Computed values

cubic BaSiSr (space group F-43m) was studied in TASK (remark: doubtful), where its hole conductivity effective mass (directional harmonic mean) equals 0.807 m0.
K2AcLaS4 (space group P2/m) was studied in r2SCAN meta-GGA, where its hole conductivity effective mass (directional harmonic mean) equals 0.831 m0.
Within DFT-LDA, MgCdI2 (space group P63/mmc) is found to have a hole conductivity effective mass (directional harmonic mean) of 0.757 m0.
Within GGA-PBEsol, rhombohedral InSSeY (space group R3m) is found to have a hole conductivity effective mass (directional harmonic mean) of 0.266 m0, a polycrystalline shear modulus in the Voigt-Reuss-Hill approximation of 19.42 GPa, an E_Hill of 49.79 GPa, an elastic stiffness coefficient c11 of 68.77 GPa and an elastic stiffness coefficient c12 of 22.17 GPa.
hexagonal FI2La (space group P63/mmc) was studied in r²SCAN+D3(BJ), where its hole conductivity effective mass (directional harmonic mean) equals 0.797 m0.
monoclinic ordered BeGeP0.5As1.5 (space group C2) was studied in r²SCAN+D3(BJ), where its hole conductivity effective mass (directional harmonic mean) equals 0.207 m0.
rhombohedral ordered Zn0.5Hg0.5SiO3 (space group R3) was studied in GGA-PBEsol, where its hole conductivity effective mass (directional harmonic mean) equals 1.639 m0, its polycrystalline shear modulus in the Voigt-Reuss-Hill approximation equals 123.4 GPa, its E_Hill equals 315.4 GPa, its elastic stiffness coefficient c11 equals 465.3 GPa and its elastic stiffness coefficient c12 equals 177.7 GPa.
Within r²SCAN-L, YScAl2N4 (space group R3m) is found to have a hole conductivity effective mass (directional harmonic mean) of 0.443 m0.
rhombohedral ClPSr2 (space group R-3m) was studied in GLLB-SC, where its hole conductivity effective mass (directional harmonic mean) equals 0.996 m0.
Within mBEEF, Rb3VO4 (space group P-43m) (remark: doubtful) is found to have a hole conductivity effective mass (directional harmonic mean) of 2.878 m0.
tetragonal Br4Cl2PtTl2 (space group I4/mmm) was studied in r2SCAN meta-GGA (remark: doubtful), where its hole conductivity effective mass (directional harmonic mean) equals 1.081 m0.
monoclinic AgGa4InS3Se4Te (space group Cm) was studied in r²SCAN+D4, where its hole conductivity effective mass (directional harmonic mean) equals 0.842 m0 and its E_mix (ref. AgInGa4S4Se4 and AgInGa4Te4Se4, both P-42m) equals 0.819 meV per atom.
Within r2SCAN meta-GGA, trigonal SSe2Te3Zn6 (space group P3m1) is found to have a hole conductivity effective mass (directional harmonic mean) of 0.316 m0.
Within HSE03, monoclinic CaN6Sr2Zr3 (space group C2/m) is found to have a hole conductivity effective mass (directional harmonic mean) of 0.410 m0, a polycrystalline shear modulus in the Voigt-Reuss-Hill approximation of 121.1 GPa, an E_Hill of 292.8 GPa, a frequency of the highest optical mode at Γ in the computed cell of 613.4 cm-1, an E_mix (ref. CaZrN2 and SrZrN2, both R-3m) of 12.67 meV per atom and an isotropic Poisson ratio (VRH) of 0.209.
Within r2SCAN meta-GGA, trigonal GaIn2N4Y (space group P3m1) is found to have a hole conductivity effective mass (directional harmonic mean) of 0.575 m0.
Within HSEsol, monoclinic Cs2Pd2RbS4Tl (space group Cm) (remark: doubtful) is found to have a hole conductivity effective mass (directional harmonic mean) of 2.572 m0.
AsSO3F (space group P21/m) was studied in GGA-PBEsol, where its hole conductivity effective mass (directional harmonic mean) equals 1.611 m0.
monoclinic ordered Cd0.2Hg0.8S0.6Te0.4 (space group Cm) was studied in HSE06 hybrid DFT (remark: doubtful: the gap is so narrow that the bands may be inverted), where its hole conductivity effective mass (directional harmonic mean) equals 0.071 m0.
monoclinic AsCa3La3P2S3 (space group Cm) was studied in GGA-PBEsol, where its hole conductivity effective mass (directional harmonic mean) equals 0.620 m0, its polycrystalline shear modulus in the Voigt-Reuss-Hill approximation equals 38.88 GPa, its E_Hill equals 96.72 GPa, its frequency of the highest optical mode at Γ in the computed cell equals 260.8 cm-1, its E_mix (ref. CaLaAsS and CaLaPS, both R3m) equals 0.965 meV per atom and its isotropic Poisson ratio (VRH) equals 0.244.
trigonal GeKP (space group P3m1) was studied in LDA (VWN), where its hole conductivity effective mass (directional harmonic mean) equals 0.297 m0.
monoclinic In2MgS2Te2 (space group C2) was studied in r2SCAN meta-GGA (remark: doubtful), where its hole conductivity effective mass (directional harmonic mean) equals 0.429 m0.
Within r²SCAN+D3(BJ), orthorhombic BrClCuLi4P (space group Imm2) is found to have a hole conductivity effective mass (directional harmonic mean) of 0.841 m0.
trigonal ordered CdPbS0.5Te1.5 (space group P3m1) was studied in AM05 (remark: doubtful), where its hole conductivity effective mass (directional harmonic mean) equals 0.586 m0.
Within GGA-PBEsol, rhombohedral AgBa2Sb (space group R3m) is found to have a hole conductivity effective mass (directional harmonic mean) of 0.740 m0, a polycrystalline shear modulus in the Voigt-Reuss-Hill approximation of 8.93 GPa, an E_Hill of 23.26 GPa, an elastic stiffness coefficient c11 of 32.64 GPa and an elastic stiffness coefficient c12 of 16.44 GPa.